Computed values

We ran DFT (PBEsol) on diffusion of the pair of substitutional P and a vacancy on Al sites along the (112)[1-10] symmetric tilt grain boundary in θ-CuAl2 (remark: not checked against measurements) and found that its point-defect segregation energy from bulk CuAl$_2$ (negative if exothermic) is -1.04 eV.